DFT results

## amorphous gallium zinc oxide with an atomic Ga:Zn ratio of 1:5, mean spectrum of 8 random O atoms, no defects, quench #4, broadening = 1 eV, energy calibrated to expt. ZnO peak
LAK with a full core hole on r²SCAN geometries results
remark: such values missed their lab check; a learned potential made the glass
O K-edge absorption onset at a cross section of 0.25 Mb: 532.03 eV
center of gravity of the O K-edge absorption from 528 to 548 eV: 538.42 eV
O K-edge XAS peak position (only peak): 534.6 eV

## a-InGaZnO4 (cooling rate 270 K/ps), O atom (neighbours Zn at 1.93 Å (which has 3 O), Zn at 2.02 Å (4 O), In at 2.10 Å (5 O), In at 2.25 Å (6 O); 2.25 Å from the defect) at an O vacancy (charge +2; the missing O was bonded to 1 In and 3 Zn; nearest metals Zn at 1.9 Å, Zn at 2.1 Å, In at 2.6 Å, Zn at 2.9 Å and Ga at 3.3 Å), broadening of 1 eV, energy axis shifted so the ZnO peak matches experiment
r²SCAN with a full core hole results
remark: such values missed their lab check; a learned potential made the glass; includes a lasting rearrangement of the glass
O K-edge absorption onset at a cross section of 0.25 Mb: 531.98 eV
center of gravity of the O K-edge absorption from 528 to 548 eV: 538.37 eV
energy position of peak 1 of 3 in the O K-edge X-ray absorption near-edge structure: 533.4 eV
energy of the 2nd of 3 peaks in the O K-edge XANES: 535.9 eV
O K-edge absorption peak energy (3rd of 3 peaks): 542.7 eV

## amorphous indium zinc oxide with an atomic In:Zn ratio of 1:2, O atom (neighbours Zn at 1.93 Å (which has 4 O), Zn at 1.93 Å (4 O), Zn at 1.94 Å (4 O), In at 2.22 Å (6 O)), no defects, quench #3, broadening = 1 eV, energy calibrated to expt. ZnO peak
LAK with a full core hole on r²SCAN geometries results
remark: such values missed their lab check; a learned potential made the glass
O K-edge absorption onset at a cross section of 0.25 Mb: 532.05 eV
center of gravity of the O K-edge absorption from 528 to 548 eV: 538.80 eV
energy position of peak 1 of 5 in the O K-edge X-ray absorption near-edge structure: 534.1 eV
energy of the 2nd of 5 peaks in the O K-edge XANES: 535.7 eV
O K-edge absorption peak energy (3rd of 5 peaks): 537.6 eV
O K-edge XAS peak position (4th of 5 peaks): 539.2 eV

## amorphous In-Ga-Zn oxide (In:Ga:Zn = 3:1:2), O atom (of a hydroxyl; neighbours Zn at 2.08 Å (which has 5 O), In at 2.16 Å (6 O); H at 0.976 Å; 0.98 Å from the defect) at interstitial H (charge +1; as a hydroxyl; nearest metals In at 2.4 Å, In at 2.4 Å, Ga at 2.4 Å, Zn at 2.6 Å and Zn at 3.2 Å), 1 eV broadening, energy scale calibrated to ZnO's measured peak
LAK with a full core hole on r²SCAN geometries results
remark: such values missed their lab check; a learned potential made the glass
O K-edge absorption onset at a cross section of 0.25 Mb: 533.20 eV
center of gravity of the O K-edge absorption from 528 to 548 eV: 539.14 eV
energy position of peak 1 of 3 in the O K-edge X-ray absorption near-edge structure: 535.8 eV
energy of the 2nd of 3 peaks in the O K-edge XANES: 540.4 eV
O K-edge absorption peak energy (3rd of 3 peaks): 543.1 eV

## amorphous In-Ga-Zn-O (In:Ga:Zn = 2:1:2), O atom (neighbours Ga at 1.91 Å (which has 5 O), In at 2.13 Å (5 O), Zn at 2.17 Å (4 O), In at 2.30 Å (6 O)), no defects, quench #7, broadening = 1 eV, energy calibrated to expt. ZnO peak
LAK with a full core hole on r²SCAN geometries results
remark: such values missed their lab check; a learned potential made the glass
O K-edge absorption onset at a cross section of 0.25 Mb: 531.98 eV
center of gravity of the O K-edge absorption from 528 to 548 eV: 538.21 eV
energy position of peak 1 of 2 in the O K-edge X-ray absorption near-edge structure: 534.5 eV
energy of the 2nd of 2 peaks in the O K-edge XANES: 538.3 eV

## Ga2O3 in the amorphous state, O atom (neighbours Ga at 1.91 Å (which has 5 O), Ga at 1.92 Å (4 O), Ga at 1.96 Å (4 O); 2.16 Å from the defect) at an O vacancy (charge +2; the missing O was bonded to 3 Ga; nearest metals Ga at 1.9 Å, Ga at 2.4 Å, Ga at 2.7 Å, Ga at 3.0 Å and Ga at 3.2 Å), broadening of 1 eV, energy axis shifted so the ZnO peak matches experiment
r²SCAN with a full core hole results
remark: such values missed their lab check; a learned potential made the glass
O K-edge absorption onset at a cross section of 0.25 Mb: 532.81 eV
center of gravity of the O K-edge absorption from 528 to 548 eV: 538.48 eV
energy position of peak 1 of 3 in the O K-edge X-ray absorption near-edge structure: 534.2 eV
energy of the 2nd of 3 peaks in the O K-edge XANES: 537.6 eV
O K-edge absorption peak energy (3rd of 3 peaks): 541.5 eV

## amorphous In-Ga-Zn-O (In:Ga:Zn = 2:3:1), O atom (neighbours Ga at 1.81 Å (which has 4 O), Zn at 1.90 Å (4 O), Zn at 2.00 Å (3 O); 3.02 Å from the defect) at an O vacancy (charge 0; the missing O was bonded to 2 In, 1 Ga and 1 Zn; nearest metals Zn at 1.4 Å, In at 1.8 Å, In at 2.3 Å, Ga at 2.7 Å and Ga at 3.8 Å), broadening of 1 eV, energy axis shifted so the ZnO peak matches experiment
r²SCAN with a full core hole results
remark: such values missed their lab check; a learned potential made the glass
O K-edge absorption onset at a cross section of 0.25 Mb: 532.16 eV
center of gravity of the O K-edge absorption from 528 to 548 eV: 538.66 eV
energy position of peak 1 of 3 in the O K-edge X-ray absorption near-edge structure: 535.5 eV
energy of the 2nd of 3 peaks in the O K-edge XANES: 540.7 eV
O K-edge absorption peak energy (3rd of 3 peaks): 545.6 eV

## amorphous indium zinc oxide with an atomic In:Zn ratio of 2:1, O atom (neighbours In at 2.04 Å (which has 5 O), In at 2.16 Å (5 O), In at 2.17 Å (5 O)), no defects, quench #7, broadening = 1 eV, energy calibrated to expt. ZnO peak
r²SCAN with a full core hole results
remark: such values missed their lab check; a learned potential made the glass
O K-edge absorption onset at a cross section of 0.25 Mb: 531.30 eV
center of gravity of the O K-edge absorption from 528 to 548 eV: 538.16 eV
energy position of peak 1 of 3 in the O K-edge X-ray absorption near-edge structure: 532.9 eV
energy of the 2nd of 3 peaks in the O K-edge XANES: 537.5 eV
O K-edge absorption peak energy (3rd of 3 peaks): 544.4 eV